Simulation summary

Formula, Space group, Method, Result, lab value
La2Ni4Ga5, Fmmm, r2SCAN meta-GGA, 400–700 nm absorption cross section per volume of a sphere in water in the small-particle limit 16 μm²/μm³; 700–1350 nm absorption cross section per volume of a sphere in water in the small-particle limit 6.8 μm²/μm³, -
Fe2TiO4, C2/c, r2SCAN+U, band gap pressure coefficient -13.4 meV/GPa; calculated volume deformation potential of the band gap aV 2.18 eV; calculated volume deformation potential of the minimum direct band gap 2.53 eV; log-log slope of magnetic moment versus volume 0.10; bulk modulus −V(∂P/∂V) 162 GPa, "Fe2TiO4 (spinel, Fd-3m): bulk modulus 121 GPa"
KMgSbTe3, "P21/m, monoclinic", r2SCAN+rVV10, ΔEf -0.7 eV/atom, -
mercury tin bromide HgSn4Br8, "C2/m, monoclinic", r2SCAN+rVV10, calculated band gap 2.3 eV, -